First-principles data

formula & symmetry & system & functional & result \\
\hline
Ti3BeGe4Sb2 & P4/nmm & (001) surface, slab: large & r2SCAN & r²SCAN adsorption energy of OH 0.01 eV \\
CuBe3 & P63/mmc & (10-10) surface & r2SCAN & r²SCAN adsorption energy of OH -0.76 eV; chlorine adsorption energy calculated with the r²SCAN functional -1.11 eV; r2SCAN adsorption energy of Cl relative to that of OH -0.34 eV \\
orthorhombic Pt3AuS4 (platinum gold sulfide) & Cmmm, orthorhombic & (021) surface plane, slab: large & r2SCAN & r²SCAN adsorption energy of OH 0.20 eV \\
orthorhombic AlIr2O6 (aluminum iridium oxide) & Cmmm, orthorhombic & (010) surface plane, slab: large & r2SCAN & r²SCAN adsorption energy of OH 1.15 eV; r²SCAN adsorption energy of OOH 3.86 eV; adsorption energy of OH relative to that of OOH at the r²SCAN level -2.71 eV \\
tetragonal Ag-Hg-Zn compound Ag3Hg2Zn2 & I4/mmm, tetragonal & (001) surface plane, slab: large & r2SCAN & r²SCAN adsorption energy of OH 0.53 eV; r²SCAN adsorption energy of OOH 3.93 eV; adsorption energy of OH relative to that of OOH at the r²SCAN level -3.4 eV \\